Simulation summary

Q: What does r²SCAN with semicore states give for a Ga atom (bonded to 5 O at 1.84 to 2.12 Å) in amorphous In-Ga-Zn oxide (In:Ga:Zn = 1:4:1) (defect-free, quenched sample 6) (remark: such values missed their lab check; a learned potential made the glass; the sign means little, as η is near 1)?
A: The C_Q(⁷¹Ga) is -17.4 MHz.

Q: What does r²SCAN on HSE06 geometries give for the N–vacancy complex (NO–VY) in cubic Y2O3 (charge -1, spin 1/2, on the Y site with 6 O at a mean 2.28 Å, about C1 symmetry, nucleus: Y with 5 O at 2.14 to 2.29 Å, 3.48 Å from the atom with the most spin) (remark: this charge is never the stable one; the isotropic part lacks core polarization)?
A: The isotropic HFCC of ⁸⁹Y is -0.45 MHz and the axial component b of the ⁸⁹Y hyperfine tensor (where A∥ = a + 2b) is -0.34 MHz.

Task: estimate the harmonic transition-state theory on RPBE//rev-vdW-DF2 result for the reaction Co(Me-amd)2* → Co(Me-amd)* + Me-amd* on Si-terminated CoSi2(111) precovered with 16.1 Si per nm² (1.49 nm² cell, Me-amd: N,N'-dimethylacetamidinate) (remark: the saddle has no imaginary mode on a rigid slab; may be too fast, as any rise to the separated fragments isn't counted).
Answer: log10 of the rate constant of the forward reaction in s⁻¹ at 200 °C 7.1, log10 of the rate constant of the forward reaction in s⁻¹ at 300 °C 8.1, log10 of the rate constant of the forward reaction in s⁻¹ at 400 °C 8.8 and base-10 logarithm of the reactive sticking coefficient at 300 °C -2.3

Q: What does LAK on r²SCAN geometries give for Ge (Fd-3m) substitutionally doped with 1.4×10²¹ cm⁻³ Zn (3.12 at.%) (neutral dopants in a periodic supercell, undoped r2SCAN lattice parameters, without SOC, CBM taken at L) (remark: not checked against measurements)?
A: The E_VBM − EF (pristine host, rigid bands, equal hole concentration) is 0.717 eV and the electronic density of states at EF from the undoped band structure, held rigid with the same number of valence band holes is 7e+21 per eV per cm³.

Q: What does RPBE//rev-vdW-DF2 give for the reaction Rh(CH2CHCH2)(CO)2* → Rh(CO)2* + CH2CHCH2* on Si-terminated MnP-type RhSi(011) (axes b < a < c) precovered with 3.8 N(CH3)2 per nm² (lateral cell area: 1.58 nm²) (remark: the saddle is mainly another motion than the bond's breaking; the reactant is unbound in this method, so this means little)?
A: The activation barrier relative to the adsorbed reactant is 0.33 eV.

Task: estimate the r2SCAN result for an O atom (bonded to 4 Zn; 3.80 Å from the defect) at an O vacancy holding one H (charge -1; as H on metal; the missing O was bonded to 5 Zn; nearest metals Zn at 2.0 Å, Zn at 2.0 Å, Zn at 2.2 Å, Zn at 2.4 Å and Zn at 2.5 Å) in amorphous gallium zinc oxide with an atomic Ga:Zn ratio of 1:5 (remark: such values missed their lab check; a learned potential made the glass; it may ionize in a larger cell; metals trap two of the electrons, and in HSE06 such forms are almost never as stable as charge +1).
Answer: ¹⁷O quadrupolar coupling constant C_Q -2.62 MHz and EFG asymmetry parameter η 0.40

Task: estimate the harmonic transition-state theory on optB88-vdW//rev-vdW-DF2 result for SiHBr3* → SiHBr2* + Br* on the Si-terminated (10-11) surface of hexagonal MoSi2 (remark: the same calculation in rev-vdW-DF2 missed its lab check on barriers; the surface itself rearranges; a bond is so stretched that an adsorbate may be little more than its pieces; the saddle is mainly another motion than the bond's breaking; further bonds break past the saddle).
Answer: log₁₀(k_−1/s⁻¹), reverse step, per site with θ = 1 for each reacting adsorbate, T = 300 °C 0.0

Q: What does r2SCAN give for a Si dangling bond (backed by three C) with added OH near the interface of nitrided SiO2 on the polar faces of 4H-SiC (interface 1 of nitrided SiO2 on Si-face 4H-SiC (0001), 0.7 Å into the 4H-SiC) (remark: one site in one model; the site was built around H, so may be tight; a lower structure may be missing; its depth differs with its charge; not checked against measurements)?
A: The OH-radical binding energy (bound if >0), q = 0 before and after binding is 5.47 eV, the binding energy (positive if bound) relative to a free OH radical (Fermi level at the VBM of 4H-SiC) is 4.41 eV, the binding energy (positive if bound) relative to a free OH radical (Fermi level at mid-gap of 4H-SiC) is 5.47 eV and the binding energy (positive if bound) relative to a free OH radical (Fermi level at the CBM of 4H-SiC) is 5.31 eV.

Task: estimate the DD-r²SCAN result for Sn on Si's site next to interstitial F in diamond cubic Si (space group Fd-3m) (net spin 1 μB at charge 0 and 0 μB at charge -1, in a metastable form at charge 0) (remark: one charge is never the lowest (negative U); such values missed their lab check).
Answer: vertical emission energy for radiative electron capture at charge state 0 0.69 eV, vertical absorption energy for exciting an electron from the defect at charge -1 to the conduction band 1.01 eV, vertical emission energy for radiative hole capture at charge state -1 0.14 eV and vertical valence-band-to-defect transition energy, initial charge 0 0.46 eV

Task: estimate the r²SCAN+rVV10 result for initially bare ZrN(100), after adsorbing 9.5 H per nm² (0.84 nm² cell) (remark: from a provisional projection).
Answer: back-bond strength as mean ICOHP before modification, Zr–N bonds that stay intact at surface Zr bonding to 2 added H -3.69 eV and post-modification mean ICOHP of surviving back bonds to N at surface Zr bonded to 2 added H -3.25 eV

Task: estimate the r²SCAN-D4//ωB97X-D3(BJ) result for the product complex of the gas-phase abstraction Ru(C6H6)(chd) + O → Ru(cyclo[CH2CHCHCHCHCH])(C6H6) + OH (triplet; chd: 1,3-cyclohexadiene) (remark: not checked against measurements).
Answer: H_rel (298 K, separated reactants as zero) -283.4 kJ/mol

Q: What does PBEsol give for diffusion of the interstitial B along the coincidence interface of Al3Sc(111) with O-terminated α-quartz SiO2(0001) (matched at 3:4 surface cells, rotated by 30°, SiO2 strained by 1.7% and 1.7%) (remark: the same calculation in r2SCAN missed its lab check; an idealized interface; some host atoms leave their sites in the lowest form; may depend on the cell's width; depends on the coverage, as the displaced atoms near their own image; a lower structure may exist)?
A: The activation energy for migration along [10-1] is 1.68 eV, the activation energy for migration along [-12-1] is 1.68 eV, the lowest-direction migration energy relative to bulk is 0.04 eV and the migration barrier in the easiest direction minus the bulk's, plus the segregation energy is -1.79 eV.